Computed values

| Compound | Space group | Functional | Remark | Hole mass (harmonic mean over directions) [m_e] |
|---|---|---|---|---|
| C7H9NO2S | P1, No. 1 | LDA | doubtful | 4.142 |
| Sr3Ga3Ge2TaO14 | P321, No. 150 | r2SCAN | doubtful | 3.285 |